{"formula": "*H2O2 → *OOH + *H over Co(0001)", "xc": "harmonic transition-state theory on optB88-vdW//rev-vdW-DF2", "remark": "the same calculation in rev-vdW-DF2 missed its lab check on barriers; only an estimate, as no saddle converged; a reactant or product has no intact minimum; further bonds break past the saddle", "log10(kf/s⁻¹) at 200 °C": 6.7, "log10(kf/s⁻¹) at 300 °C": 7.8, "log10(kf/s⁻¹) at 400 °C": 8.6, "common logarithm of the reaction probability per molecule striking the surface from the gas at 300 °C": -2.5}